Computed values

When the reaction Co(iPr-amd)2(g) → Co(s) + HiPr-amd(g) + CH3CH(CH3)NCCH2(g) + CH3CN(g) + 1/2 C2H4(g) + H2(g) (HiPr-amd: N,N'-diisopropylacetamidine, iPr-amd: N,N'-diisopropylacetamidinate) is calculated with ωB97M-V with measured sublimation enthalpies (remark: this method missed its lab check), the ΔHr at 298 K is 2.35 eV.

We ran HSE06 on r2SCAN+rVV10 geometries on rock salt Zn0.67Mg0.33O with In on 4.17% of the cation sites and compensating vacancies on 2.08% of the cation sites (stress-free, one quasi-random Zn29Mg16In2O48 cell) (remark: the same calculation in r2SCAN+rVV10 missed its lab check) and found that its energy difference from the wurtzite phase, E − E_wurtzite is 81.3 meV per formula unit.

When outward hopping of O atoms at the NiAl(110) surface with Al/Ni termination (the most weakly bound atom of an adsorbed layer of 5.7 O atoms/nm² (4 per cell), with the others left on the surface, from its most stable site 2.15 to 4.3 Å deep to that up to 2.15 Å deep) is calculated with r2SCAN+rVV10 on rescaled rev-vdW-DF2 geometries (remark: not checked against measurements; not the effective barrier, as the route passes a lower minimum that would trap the atom), the ETS − EIS without zero-point energy is 0.24 eV.

We ran PBEsol on random substitution of rhodium by magnesium in rhodium metal (Rh) [Fm3̄m] (2.9 per 100 lattice sites) and found that its r.m.s. atomic displacement √⟨u²⟩ relative to the lattice sites is 0.02 angstrom and its max. principal strain vs. ideal crystal of equal volume, any cell, ±2 % points is 0.1 %.